Computed values

Crystal	Space group	Case	Theory	Remark	ΔE_B(C 1s) w.r.t. perfect bulk (initial-state approx., 1 atom, 2.9 Å from defect center) [eV]	Average initial-state C 1s core-level shift (CLS, binding-energy scale) from pristine bulk for 2 atoms in the shell 3.0 Å from the defect center, lower in value of the shell's 2 environments [eV]	Initial-state C 1s core-level binding energy shift relative to the pristine crystal for an atom 3.0 Å from the defect center (higher value of 2 inequivalent site types at that distance) [eV]	C 1s ΔBE (initial state, defective minus perfect crystal, 3-atom average at 3.1 Å from the defect center) [eV]	Initial-state C 1s core-level binding-energy shift relative to the perfect crystal (single atom 3.2 Å from the defect center, lower value of the 2 inequivalent sites at that distance) [eV]	Initial-state ΔE_B(C 1s) w.r.t. perfect crystal (avg. of 2 atoms at r = 3.2 Å from defect center, higher-valued of 2 site types at this r) [eV]
4H-SiC	P63mc	vacancy of C next to interstitial H, 4H polytype, charge +3, on the C site with 4 Si at 1.89 Å	r2SCAN	such values missed their lab check	1.29	1.35	1.46	1.47	1.45	1.53